Computed values

We ran r2SCAN on a Ga atom (bonded to 4 O; 3.66 Å from the defect) at interstitial H (charge -1; as H on metal; nearest metals Ga at 1.9 Å, In at 1.9 Å, Ga at 3.2 Å, Ga at 3.2 Å and Ga at 3.4 Å) in amorphous InGaZnO4 (remark: such values missed their lab check; a learned potential made the glass; usually not the lowest form at this charge; includes a lasting rearrangement of the glass) and found that its C_Q(⁷¹Ga) is -14.0 MHz and its asymmetry ηQ of the quadrupole coupling tensor is 0.19.